Computed values

CrTiWN3 (space group P3m1)
functional: DFT (PBEsol)
volume: 9.2 Å³ per atom